First-principles data

formula; case; theory; remark; barrier for a neighbouring Nb atom to hop in [eV]
vacant Nb site in amorphous Ni60Nb40; unweighted average over sites; RPBE on r2SCAN geometries; "not checked against measurements; a learned potential made the glass; only 2 sites gave a value; sites were chosen for an easy hop of the host's atom"; 0.84